AgAlP2S6 in C2 | r2SCAN+rVV10 | volume 20.3 Å³ per atom